First-principles data

With r2SCAN, we obtain for MgOsO4 (Cmmm) a closest Os–O contact distance of 1.79 Å and a closest Mg–O contact distance of 2.02 Å.

With r2SCAN, we obtain for LaAu11Al (No. 12) a closest Au–Al contact distance of 2.61 Å, an Au–Au nearest-neighbor distance of 2.75 Å and a closest La–Au contact distance of 3.28 Å.

With r2SCAN, we obtain for ordered Ba0.5Ca0.5F (No. 166) a closest Ca–F contact distance of 2.25 Å and a closest Ba–F contact distance of 2.69 Å.

Calculations on CeAu2Ge2 (C2/m) with r2SCAN yield a Ge–Ge nearest-neighbor distance of 2.45 Å, a closest Au–Ge contact distance of 2.61 Å and a closest Ce–Ge contact distance of 3.30 Å.

With r2SCAN, we obtain for Y2AgAl8 (No. 123) a closest Ag–Al contact distance of 2.61 Å, an Al–Al nearest-neighbor distance of 2.92 Å and a closest Y–Al contact distance of 2.98 Å.

Calculations on Hf2TiNi2 (P4/mbm) with r2SCAN yield a Ni–Ni nearest-neighbor distance of 2.56 Å, a closest Hf–Ni contact distance of 2.61 Å and a closest Ti–Ni contact distance of 2.82 Å.

With r2SCAN, we obtain for FePd3Cu (No. 63) a closest Fe–Pd contact distance of 2.58 Å and a closest Pd–Cu contact distance of 2.59 Å.

Calculations on Na5Tm4Si4O16F (No. 82) with r2SCAN yield a closest Si–O contact distance of 1.62 Å, a closest Tm–O contact distance of 2.22 Å, a closest Na–O contact distance of 2.29 Å and a closest Tm–F contact distance of 2.45 Å.

Calculations on CsTlWBr6 (No. 163) with r2SCAN+U+rVV10 yield a closest W–Br contact distance of 2.56 Å, a closest Tl–Br contact distance of 3.31 Å and a closest Cs–Br contact distance of 3.51 Å.

With r2SCAN+rVV10, we obtain for AgBO2 (silver metaborate) (No. 15) a closest B–O contact distance of 1.47 Å and a closest Ag–O contact distance of 2.18 Å.

Calculations on LiAgRhCl6 (No. 163) with r2SCAN yield a closest Rh–Cl contact distance of 2.34 Å, a closest Li–Cl contact distance of 2.49 Å and a closest Ag–Cl contact distance of 2.67 Å.

Calculations on BaCu(CO3)2 (No. 2) with r2SCAN yield a closest C–O contact distance of 1.26 Å, a closest Cu–O contact distance of 1.92 Å and a closest Ba–O contact distance of 2.74 Å.

Calculations on Cr3Ni12Ga (P4/mmm) with r2SCAN yield a Ni–Ni nearest-neighbor distance of 2.48 Å, a closest Cr–Ni contact distance of 2.49 Å and a closest Ni–Ga contact distance of 2.49 Å.

Calculations on Sr3CaNi (No. 221) with r2SCAN yield a closest Sr–Ni contact distance of 2.97 Å and a closest Sr–Ca contact distance of 4.20 Å.

Calculations on CaSc2Pd9 (R-3m) with r2SCAN yield a Pd–Pd nearest-neighbor distance of 2.59 Å, a closest Sc–Pd contact distance of 2.98 Å and a closest Ca–Pd contact distance of 3.04 Å.

With r2SCAN, we obtain for TiZn2 (No. 227) a Zn–Zn nearest-neighbor distance of 2.50 Å and a closest Ti–Zn contact distance of 2.93 Å.